First-principles data

| Crystal | Space group | System | Functional | Remark | Result |
|---|---|---|---|---|---|
| InCd<sub>2</sub>LiSe<sub>4</sub> | I-42m | +3% (001) biaxial strain | PET-OMat-S (machine-learned potential) | - | volume 29.0 Å³/atom |
| Ni<sub>4</sub>Pt<sub>3</sub>RuGe<sub>4</sub> | P3m1 | - | DFT-r2SCAN | doubtful: it relaxed to a cell whose proportions differ from the given one's by over 8% | density of states within about 0.4 eV of the Fermi level 0.510 states/eV per atom |
| Cd<sub>3</sub>Zn<sub>2</sub>Se<sub>3</sub>Te<sub>2</sub> | R3m | - | Stillinger-Weber (force field) | - | volume 27.8 Å³/atom |
| HgZn<sub>3</sub>MnZr | R3m | +2.4% uniaxial strain parallel to [0001] | AM05 | - | magnetic moment 0.22 μB/atom |
| Fe3Ru4Si | I4/mmm | - | PET-OMat-S (machine-learned potential) | - | volume 12.9 Å³/atom |
| Al<sub>7</sub>P<sub>4</sub>Sb<sub>3</sub> | R3 | -3% (11-20) biaxial strain, out-of-plane dimension fixed | SG4 | - | hole mass (harmonic mean over directions) 0.327 m_e |
| LiH<sub>2</sub>I | P2<sub>1</sub>/m | +0.75% (001) biaxial strain | rev-vdW-DF2 | - | lattice constant a 4.154 Å; lattice constant b 4.169 Å; lattice constant c 9.331 Å; density 2.792 g/cm³; mean distance to the nearest neighbour 1.771 Å; shortest distance from H to its first shell of neighbours 0.766 Å |
| NiRh<sub>2</sub>Mo<sub>3</sub> | P-6m2 | - | DFT-r2SCAN | - | volume 14.1 Å³/atom |
| CuAg<sub>9</sub> | P4/m | +3% (100) biaxial strain | EAM (force field) | - | volume 17.0 Å³/atom |
| MoNb<sub>3</sub>N<sub>3</sub> | Immm | - | r2SCAN+rVV10 | - | volume 11.5 Å³/atom |
| PdCuIn | P-6m2 | - | LDA (VWN) | - | calculated band gap 0.00 eV |
| Ga<sub>4</sub>SnO<sub>7</sub> | Pc | - | MACE-MPA-0+D3(BJ) (machine-learned potential) | - | bulk modulus 46 GPa |
| Al<sub>3</sub>Ga<sub>5</sub>TeSe<sub>7</sub> | P3m1 | - | rev-vdW-DF2 | - | calculated band gap 0.42 eV |
| MnUBa<sub>2</sub>O<sub>6</sub> | Fm-3m | - | DFT-HSE06 | - | largest spin moment on one atom 4.043 μB |
| Fe4CoNi3 | P4/mmm | - | DFT-PBEsol | - | density of states within about 0.2 eV of the Fermi level 0.876 states/eV per atom; spin polarisation near the Fermi level -29.66 %; largest spin moment on one atom 2.584 μB |
| barium hexafluorostannate | Fm-3m | +0.8% (111) biaxial strain | PET-MAD-S 1.6+D3(BJ) (machine-learned potential) | - | volume 23.9 Å³/atom |
| Co3Ni2AgIn2 | R3m | on the lattice of Pd3Ni2AgIn2 | optB88-vdW | - | density of states within about 0.2 eV of the Fermi level 1.665 states/eV per atom; spin polarisation near the Fermi level -73.08 %; largest spin moment on one atom 1.483 μB |
| Pt<sub>5</sub>Y | Cm | lattice parameters set to PuPt<sub>5</sub> values | DFT-r2SCAN | - | density of states within about 0.4 eV of the Fermi level 0.821 states/eV per atom |
| NaH<sub>6</sub>PO<sub>6</sub> | P2<sub>1</sub>2<sub>1</sub>2<sub>1</sub> | at 7.5 GPa | r2SCAN+D3(BJ)-ATM | - | calculated smallest direct gap 6.721 eV |
| Ni<sub>4</sub>V<sub>3</sub> | I4/mmm | lattice parameters set to Ta<sub>3</sub>Ni<sub>4</sub> values | DFT-r2SCAN | - | calculated band gap 0.00 eV |
| PbAuSeF | P4/nmm | - | DFT-HSE06 | - | electron effective mass 0.36 m_e |
| Cu<sub>3</sub>Zr<sub>5</sub> | P4/mmm | +1% (001) biaxial strain | EAM (force field) | - | energy relative to the unstrained cell 1.575 meV/atom; mean in-plane stress, positive in tension 1.296 GPa |
| WC-type molybdenum monocarbide | - | +2% uniaxial strain parallel to [1-100] | SCAN | - | volume 10.4 Å³/atom |
| VPtHfS<sub>6</sub> | P312 | - | PBEsol+DMFT | - | largest lasting moment of a d shell in the paramagnet 1.101 μB; largest instantaneous moment of a d shell 1.940 μB; mass enhancement of the quasiparticles 2.021 |